Simulation summary

crystal, space group, functional, formation energy referenced to the P4/mmm phases of Ba₂ZrPbO₆ and Ba₂ZrHfO₆ [meV per atom]
Ba₄Zr₂HfPbO₁₂, "I4/mmm, #139", PBEsol, -6.541